Al3BP3As in Pmm2 by DFT (r2SCAN) -> maximum first-shell As–neighbour separation r<sub>max</sub> 2.402 Å
In<sub>4</sub>NAs<sub>3</sub> in Amm2, -1.5% biaxial strain in the (001) plane by DFT (r2SCAN) -> maximum first-shell As–neighbour separation r<sub>max</sub> 2.687 Å, (001) out-of-plane strain 1.815 %